First-principles data

DFT (r2SCAN) gives LaNiRu (#74) a logarithmic derivative of the magnetic moment with respect to volume of 7.20 and a bulk modulus of elasticity of 125 GPa.
DFT (r2SCAN) predicts that FeCoNiPt (#47) has a logarithmic derivative of the magnetic moment with respect to volume of 0.51 and a bulk modulus of elasticity of 210 GPa.
DFT (r2SCAN) predicts that Ti9ZnGa2 (#123) has a logarithmic derivative of the magnetic moment with respect to volume of 4.09 and a bulk modulus of elasticity of 111 GPa.
DFT (r2SCAN) gives Ti5Co3 (P4/mmm) a logarithmic derivative of the magnetic moment with respect to volume of 2.05 and a bulk modulus of elasticity of 143 GPa.